insertion Ga(CH3)3(g) + SiCl2(g) → Ga(SiCl2CH3)(CH3)2(g) by collision theory for hard spheres 5 Å across (remark: not checked against measurements; no saddle was found, and the real rate may be far lower; may be far slower at low pressure) => log10 of an upper bound on the rate constant in cm³ molecule⁻¹ s⁻¹ (100 °C, high-pressure limit) -9.5, log10 of an upper bound on the rate constant in cm³ molecule⁻¹ s⁻¹ (200 °C, high-pressure limit) -9.5, log10 of an upper bound on the rate constant in cm³ molecule⁻¹ s⁻¹ (300 °C, high-pressure limit) -9.4, log10 of an upper bound on the rate constant in cm³ molecule⁻¹ s⁻¹ (400 °C, high-pressure limit) -9.4
gas-phase ligand exchange CuI + SiH3N(CH3)2 → Cu(N(CH3)2) + SiH3I by collision-limit rate theory on ωB97M-V//ωB97X-D3(BJ) (remark: not checked against measurements; no saddle was found, and the real rate may be far lower; the pair may be trapped as a complex) => log10 of an upper bound on the rate constant in cm³ molecule⁻¹ s⁻¹ (100 °C, high-pressure limit) -32.7, log10 of an upper bound on the rate constant in cm³ molecule⁻¹ s⁻¹ (200 °C, high-pressure limit) -27.7, log10 of an upper bound on the rate constant in cm³ molecule⁻¹ s⁻¹ (300 °C, high-pressure limit) -24.4, log10 of an upper bound on the rate constant in cm³ molecule⁻¹ s⁻¹ (400 °C, high-pressure limit) -22.1
gas-phase proton-transfer reaction HfF4 + N2H4 → Hf(NH2NH)F3 + HF by collision-limit rate theory on ωB97M-V//ωB97X-D3(BJ) (remark: this method missed its lab check on rates; no saddle was found, and the real rate may be far lower; a second search found a slower path, over a saddle) => log10 of an upper bound on the rate constant in cm³ molecule⁻¹ s⁻¹ (100 °C, high-pressure limit) -17.9, log10 of an upper bound on the rate constant in cm³ molecule⁻¹ s⁻¹ (200 °C, high-pressure limit) -16.1, log10 of an upper bound on the rate constant in cm³ molecule⁻¹ s⁻¹ (300 °C, high-pressure limit) -14.9, log10 of an upper bound on the rate constant in cm³ molecule⁻¹ s⁻¹ (400 °C, high-pressure limit) -14.1
ligand redistribution MoBr4(g) + Al(CH3)2Cl(g) → MoBr3Cl(g) + Al(CH3)2Br(g) by collision-limit rate theory on r2SCAN-D4//ωB97X-D3(BJ) (remark: not checked against measurements; no saddle was found, and the real rate may be far lower) => log10 of an upper bound on the rate constant in cm³ molecule⁻¹ s⁻¹ (100 °C, high-pressure limit) -10.2, log10 of an upper bound on the rate constant in cm³ molecule⁻¹ s⁻¹ (200 °C, high-pressure limit) -9.9, log10 of an upper bound on the rate constant in cm³ molecule⁻¹ s⁻¹ (300 °C, high-pressure limit) -9.8, log10 of an upper bound on the rate constant in cm³ molecule⁻¹ s⁻¹ (400 °C, high-pressure limit) -9.7
gas-phase proton-transfer reaction GaF3 + CH3OH → Ga(CH3O)F2 + HF by collision-limit rate theory on PW6B95-D3(BJ)//ωB97X-D3(BJ) (remark: the same calculation in ωB97M-V missed its lab check on rates; no saddle was found, and the real rate may be far lower; the pair may be trapped as a complex) => log10 of an upper bound on the rate constant in cm³ molecule⁻¹ s⁻¹ (100 °C, high-pressure limit) -11.9, log10 of an upper bound on the rate constant in cm³ molecule⁻¹ s⁻¹ (200 °C, high-pressure limit) -11.3, log10 of an upper bound on the rate constant in cm³ molecule⁻¹ s⁻¹ (300 °C, high-pressure limit) -10.9, log10 of an upper bound on the rate constant in cm³ molecule⁻¹ s⁻¹ (400 °C, high-pressure limit) -10.7
gas-phase protolysis Co(tmeda)Cl2 + CH3OH → Co(tmeda)(CH3O)Cl + HCl, tmeda: tetramethylethylenediamine by collision-limit rate theory on PBE0-D3(BJ)//ωB97X-D3(BJ) (remark: the same calculation in ωB97M-V missed its lab check on rates; no saddle was found, and the real rate may be far lower) => log10 of an upper bound on the rate constant in cm³ molecule⁻¹ s⁻¹ (100 °C, high-pressure limit) -23.6, log10 of an upper bound on the rate constant in cm³ molecule⁻¹ s⁻¹ (200 °C, high-pressure limit) -20.7, log10 of an upper bound on the rate constant in cm³ molecule⁻¹ s⁻¹ (300 °C, high-pressure limit) -18.8, log10 of an upper bound on the rate constant in cm³ molecule⁻¹ s⁻¹ (400 °C, high-pressure limit) -17.5
ligand redistribution Rh(CH2CHCH2)(CO)2(g) + Zn(C2H5)2(g) → Rh(C2H5)(CO)2(g) + Zn(CH2CHCH2)(C2H5)(g) by collision-limit rate theory on ωB97M-V//ωB97X-D3(BJ) (remark: not checked against measurements; no saddle was found, and the real rate may be far lower; one step's saddle wasn't found in DFT) => log10 of an upper bound on the rate constant in cm³ molecule⁻¹ s⁻¹ (100 °C, high-pressure limit) -22.0, log10 of an upper bound on the rate constant in cm³ molecule⁻¹ s⁻¹ (200 °C, high-pressure limit) -19.2, log10 of an upper bound on the rate constant in cm³ molecule⁻¹ s⁻¹ (300 °C, high-pressure limit) -17.4, log10 of an upper bound on the rate constant in cm³ molecule⁻¹ s⁻¹ (400 °C, high-pressure limit) -16.1
gas-phase oxidative addition of SiH2Cl2 to RhCl(CO)2 to form RhH(SiHCl2)Cl(CO)2 by collision-limit rate theory on ωB97M-V//ωB97X-D3(BJ) (remark: this method missed its lab check on rates; no saddle was found, and the real rate may be far lower; may be far slower at low pressure) => log10 of an upper bound on the rate constant in cm³ molecule⁻¹ s⁻¹ (100 °C, high-pressure limit) -9.6, log10 of an upper bound on the rate constant in cm³ molecule⁻¹ s⁻¹ (200 °C, high-pressure limit) -9.5, log10 of an upper bound on the rate constant in cm³ molecule⁻¹ s⁻¹ (300 °C, high-pressure limit) -9.5, log10 of an upper bound on the rate constant in cm³ molecule⁻¹ s⁻¹ (400 °C, high-pressure limit) -9.4